Simulation summary

MACE-MPA-0 (machine-learned potential) run on (010)-oriented RuRhTe4 surface (space group P2_1/c), film thickness 12.8 Å finished: specific surface energy = 0.7 J/m²
WC run on (100)-oriented Cu2CdSiS4 surface (space group I-42m), film thickness 13.5 Å finished: ionization potential (IP) = 5.9 eV
SOGGA run on IrB (iridium monoboride) (space group P-6m2) finished: mean atomic volume = 11 Å³ per atom
PET-OMat-S (machine-learned potential) run on Ag6NiRh2Au3 (space group Cmmm) finished: mean atomic volume = 17 Å³ per atom
PBEsol run on Ti4AgZn, (110) film, about 8 Å thick finished: N(E) within ~0.2 eV of EF = 1.602 states/eV per atom
HSE06 run on Nb3CoC4 (space group Pm-3m) finished: N(E) within ~0.4 eV of EF = 0.245 states/eV per atom, near-EF spin polarization = 17.84 %, G_VRH = 197.2 GPa, Hill-averaged Young's modulus = 486.6 GPa, largest local magnetic moment (spin contribution) = 1.320 μB, Poisson's ratio from the Hill-averaged bulk and shear moduli = 0.234
PET-OMAD-S+D3(BJ) (machine-learned potential) run on Sr2SeI2 (space group C2/m) finished: G_VRH = 12.41 GPa, Hill-averaged Young's modulus = 31.87 GPa, Poisson's ratio from the Hill-averaged bulk and shear moduli = 0.284
PBEsol run on Ti2WP2 (space group P4/mbm) finished: elastic stiffness coefficient c33 = 284.3 GPa, elastic stiffness coefficient c44 = 129.7 GPa, Poisson's ratio from the Hill-averaged bulk and shear moduli = 0.263, polycrystalline longitudinal sound velocity = 6.497 km/s, isotropic aggregate VS = 3.682 km/s, Debye temperature (elastic) = 508.6 K
SG4 run on PdWP2 (space group P6_3/mmc) finished: N(E) within ~0.4 eV of EF = 0.287 states/eV per atom
SevenNet-0 (machine-learned potential) run on V6Fe7 (space group R-3m) finished: mean atomic volume = 12 Å³ per atom
r²SCAN+SOC run on (100)-oriented Ta3Mo surface (space group I4/mmm), film thickness 9.2 Å finished: work function Φ = 4.8 eV
HSE06 run on (100)-oriented CaFeNiAs2 surface (space group I-4m2), film thickness 7.9 Å (remark: not the ground state) finished: net magnetic moment μ = 0.6 Bohr magnetons per atom
BEEF-vdW run on 4H(b)-tantalum diselenide, Y substituting for Ta (site 2 of 2), on 1 of 12 sublattice sites (remark: doubtful: it includes the strain energy of another functional's geometry) finished: energy of substitution = -0.9 eV
PET-OMAD-S (machine-learned potential) run on Mg2TaPd9 (space group P4/mmm), neutral Pd-site vacancy (site 1 of 4), 24-atom supercell, referenced to the pure elements finished: defect formation enthalpy ΔHf = 2.0 eV
PBEsol run on Ca2NCl (space group P63/mmc), neutral Cl-on-N antisite, 32-atom cell, from the pure elements finished: defect formation enthalpy ΔHf = 1.0 eV
r2SCAN run on MgMnCu2S4 (space group I-42m) finished: net magnetic moment μ = 0.4 Bohr magnetons per atom